1. MoMnGe in F4̄3m: r²SCAN √⟨v_F²⟩ 5.83 10⁵ m/s, majority-minus-minority spin difference in the squared Drude plasma frequency Δ(ω_p²) -18.5 eV²
2. BaMg₄Si₂ in Cmmm: r2SCAN+rVV10 integrated solar absorptance A_sol of an optically flat surface 44 %, plasmonic figure of merit −ε′/ε″ at 1550 nm 0.12, reflectivity at 1550 nm 54 %, T_vis (daylight, 10 nm thick film) 16 %, absolute reflectance anisotropy between polarizations at 1550 nm 31 points, principal plasma energy ratio ħω_p,mid/ħω_p,max 0.80